Simulation summary

Q: What does GGA-PBEsol give for perovskite (CaTiO3)_8 containing 7 substitutional Hf at Ti positions (one special quasirandom structure relaxed to zero stress, space group P-1, pseudocubic a ≤ b ≤ c) (remark: the same calculation in PBEsol on the r2SCAN+rVV10 structure missed its lab check)?
A: The electronic dielectric constant along a is 4.59, the clamped-ion permittivity along the b axis is 4.65 and the c-axis electronic dielectric constant is 4.67.

Task: estimate the DFT-LDA result for a (111) superlattice of perovskite SrTiO3 and CaZrO3 (1 and 1 cation planes in turn, stress-free, space group Pc, pseudocubic axes a ≤ b ≤ c) (remark: the same calculation in PBEsol on the r2SCAN+rVV10 structure missed its lab check).
Answer: electronic dielectric constant along a 5.36, clamped-ion permittivity along the b axis 5.39 and c-axis electronic dielectric constant 5.39

Task: estimate the DFT-LDA result for perovskite BaTiO3 with 3 Zr for Ti in 8 formula units (one quasi-random cell, stress-free, space group Cm, pseudocubic axes a ≤ b ≤ c) (remark: the same calculation in PBEsol on the r2SCAN+rVV10 structure missed its lab check).
Answer: electronic dielectric constant along a 5.57, clamped-ion permittivity along the b axis 5.44 and c-axis electronic dielectric constant 5.44

Task: estimate the PBEsol on r²SCAN+rVV10 geometries result for a perovskite CaTiO3 supercell of 8 formula units with 2 Ti replaced by Ta and 1 Ca removed (lowest-energy configuration found, zero stress, space group P1, pseudocubic axes with a ≤ b ≤ c) (remark: this method missed its lab check).
Answer: electronic dielectric constant along a 5.89, clamped-ion permittivity along the b axis 5.82 and c-axis electronic dielectric constant 5.76